- amorphous InGaZnO4, O atom (bonded to 2 In, 1 Ga and 1 Zn; 3.46 Å from the defect) at an O vacancy (charge 0; the missing O was bonded to 1 Ga and 3 Zn; nearest metals Zn at 1.7 Å, Zn at 1.8 Å, Ga at 1.8 Å, Zn at 2.6 Å and In at 3.4 Å): DFT (r2SCAN) (remark: not checked against measurements; a learned potential made the glass; with the core hole its sign may differ) O 1s binding energy shift in the initial-state approximation, relative to the O mean in the pristine film 0.04 eV, ΔE_B(O 1s, initial state) with respect to the same site in the defect-free cell -0.07 eV